Calculated properties

titanium-doped HfO2 in the polar Pca2_1 phase, Ti on 12.5% of cation sites, coherent with the (001) plane of the polar phase at 0% biaxial strain, in its own most stable orientation, one SQS supercell (Hf28Ti4O64)
functional: r2SCAN+rVV10
average Bader charge of Ti: 2.36 e
average Bader charge of Hf: 2.73 e
average Bader charge of O: -1.34 e